Computed values

Ca2Ir2GaAl (space group C2/c), Au substituting for Ir, 1 in 8
functional: LDA
remark: doubtful: it includes the strain energy of another functional's geometry
substitution energy: -0.23 eV